First-principles data

MgTi₄C₂N₃ in Immm, Zn at infinite dilution
functional: DFT (r2SCAN)
heat of solution of Zn on Mg's site: 2.37 eV
heat of solution of Zn on Mg's site at saturation: 2.54 eV
change of volume by one atom of Zn on Mg's site: 0.5 Å³